The (100) surface of SrPdAl3 [I4mm] (10.8 Å film) was studied in optB88-vdW (remark: doubtful), where its density of states within about 0.2 eV of the Fermi level equals 0.548 states/eV per atom.
The (100) surface of BaAuAl2Ge [I4mm] (11.1 Å film) was studied in DFT-HSE06, where its density of states within about 0.2 eV of the Fermi level equals 0.326 states/eV per atom.
TiRhCu(110) [I4mm] (d_slab = 8.9 Å) was studied in DFT-HSE06, where its density of states within about 0.2 eV of the Fermi level equals 0.469 states/eV per atom.
ordered Cd0.8Hg0.2O(100) [C2/m] (d_slab = 14.4 Å) was studied in DFT (LDA), where its density of states within about 0.2 eV of the Fermi level equals 0.131 states/eV per atom.
Co2Al3 [R-3m] was studied in r²SCAN+rVV10, where its density of states within about 0.2 eV of the Fermi level equals 0.592 states/eV per atom, its spin polarisation near the Fermi level equals -48.72 % and its largest spin moment on one atom equals 1.094 μB.
TaNbSn [I4mm] was studied in DFT-HSE06, where its density of states within about 0.2 eV of the Fermi level equals 0.324 states/eV per atom and its mean Fermi velocity equals 5.874 10⁵ m/s.
Within DFT-PBEsol, V4CrMn3 [P4/mmm] is found to have a density of states within about 0.2 eV of the Fermi level of 0.628 states/eV per atom, a shear modulus (Hill average) of 109.3 GPa, a Young's modulus (Hill average) of 287.4 GPa, an elastic constant C11 of 490.9 GPa, an elastic constant C12 of 146.2 GPa and an elastic constant C13 of 138.4 GPa.
Hf3Sb(100) [I-4] (d_slab = 11.1 Å) was studied in DFT-HSE06, where its density of states within about 0.2 eV of the Fermi level equals 0.415 states/eV per atom.
Mo3Cr(110) [P4/mmm] (d_slab = 4.3 Å) was studied in DFT-PBEsol (remark: doubtful), where its density of states within about 0.2 eV of the Fermi level equals 1.148 states/eV per atom.
Within DFT-r2SCAN, Pt3Ni5(11-20) [R3m] (d_slab = 4.0 Å) is found to have a density of states within about 0.2 eV of the Fermi level of 0.984 states/eV per atom, a spin polarisation near the Fermi level of -60.90 % and a largest spin moment on one atom of 1.175 μB.
Within DFT-r2SCAN, Co3CuAl4(110) [P4/mmm] (d_slab = 10.0 Å) is found to have a density of states within about 0.2 eV of the Fermi level of 0.545 states/eV per atom.
Within BLYP, MnTe2(001) [Pa-3] (d_slab = 6.3 Å) is found to have a density of states within about 0.2 eV of the Fermi level of 0.469 states/eV per atom, a spin polarisation near the Fermi level of -27.58 % and a largest spin moment on one atom of 3.407 μB.